vdW-DF-C09 run on tetragonal dizirconium silicide (space group I4/mcm, No. 140), +2.4% uniaxial strain along [110] finished: calculated band gap = 0.00 eV [measured: unstrained Zr2Si (tetragonal, I4/mcm): band gap 0 eV (metallic, no gap)]
AM05 run on monoclinic Mn2Pd3Ni (space group C2/m, No. 12), -1.6% uniaxial strain along [010] finished: calculated band gap = 0.00 eV
DFT (r2SCAN) run on tetragonal SrCuTeF (space group P4/nmm, No. 129) finished: calculated band gap = 1.83 eV
mBEEF run on Ba3Ge2Si2 (space group Immm), +2.25% biaxial strain in the (001) plane finished: calculated band gap = 0.00 eV
HSE12s+SOC run on trigonal VNi4Si5 (space group P3m1, No. 156) finished: calculated band gap = 0.00 eV
sX-LDA run on CSi4 (space group Imm2) finished: calculated band gap = 0.00 eV [measured: Si0.8C0.2 (alloy, amorphous): band gap 2.0 eV (film, plasma-deposited from SiH4 and C2H4)]
DFT (r2SCAN) run on cubic gallium selenide (space group Fm-3m, No. 225) finished: calculated band gap = 0.00 eV [measured: GaSe (phase not stated): band gap 2.0 eV (approximate value)]
HSE12s run on hexagonal CoWAs2 (space group P63/mmc, No. 194) finished: calculated band gap = 0.00 eV
hybrid DFT (HSE06) run on tetragonal BaScTe2F (space group P4/mmm, No. 123) finished: calculated band gap = 0.95 eV
DFT (r2SCAN) run on monoclinic bismuth niobate (space group P2/c, No. 13) finished: calculated band gap = 2.56 eV [measured: BiNbO4 (phase not stated): band gap 2.6 eV]
DFT (r2SCAN) run on rhombohedral TaTiSi2 (space group R-3m, No. 166) finished: calculated band gap = 0.00 eV
WC run on tetragonal Ba3Ga2O6 (space group I4/mmm, No. 139), at 5 GPa finished: calculated band gap = 0.91 eV
hybrid DFT (HSE06) run on tetragonal Y4Ir3Au (space group P4/mmm, No. 123), at 6 GPa finished: calculated band gap = 0.00 eV
DFT (r2SCAN) run on orthorhombic hafnium(IV) nitride (space group Pnma, No. 62) finished: calculated band gap = 1.37 eV [measured: Hf3N4 (cubic Th3P4 type, I-43d): band gap 1.8 eV (nearly direct; spectroscopy combined with theory, soft X-ray spectroscopy)]
hybrid DFT (HSE06) run on rhombohedral Sr4Te3 (space group R-3m, No. 166), -2.4% uniaxial strain along [1-100] finished: calculated band gap = 0.00 eV
DFT (r2SCAN) run on trigonal GaBP2 (space group P3m1, No. 156), +0.8% biaxial strain in the (11-20) plane finished: calculated band gap = 0.38 eV
GW (G0W0 from HSE06) run on hexagonal LiBa2CuSb2 (space group P-6m2, No. 187) finished: calculated band gap = 0.97 eV
GLLB-SC run on rhombohedral IrTe6Br3 (space group R-3c, No. 167) finished: calculated band gap = 1.69 eV
DFT (LDA) run on monoclinic TiTa2SnS8 (space group P2/m, No. 10), on the lattice of TiTa2VS8 finished: calculated band gap = 0.00 eV
vdW-DF3-opt1 run on ScPtCuIn (space group F-43m) finished: calculated band gap = 0.00 eV
DFT (LDA) run on W4ReMo3Sn4 (space group Amm2), -0.75% biaxial strain in the (100) plane finished: calculated band gap = 0.00 eV
hybrid DFT (HSE06) run on trigonal Ga8Bi4As3Sb (space group P3m1, No. 156) finished: calculated band gap = 0.00 eV
PBE0 run on cubic MgNbOsAl (space group F-43m, No. 216) finished: calculated band gap = 1.46 eV
DFT (r2SCAN) run on tetragonal In3Ga2P4As (space group I-4m2, No. 119), at 3 GPa finished: calculated band gap = 1.23 eV